Formula  Case  Theory  Remark  Result
gas-phase dissociative ionization e⁻ + CuCp(OH2) → CuCp⁺ + H2O + 2 e⁻  -  CCSD(T)//ωB97X-D3(BJ)  not checked against measurements  thermochemical threshold at 0 K 8.58 eV
(101) surface of α-cristobalite SiO2 with 4.9 Q³ silanols/nm²  band of the bend of OH bonded to Si (mixed with the Si-O stretch of OH bonded to Si; motion of the slab's own bonds; one mode per cell) at the reacting site before the step O-SiMe3* + SiH(NMe2)3 → O-SiH(NMe2)2* + SiMe3(NMe2) (earlier: SiMe3(NMe2) binds at O-H and loses NMe2 as HNMe2), in-plane cell area of 1.6 nm²  rev-vdW-DF2  not checked against measurements  out-of-plane IR intensity per cell 4.7 km/mol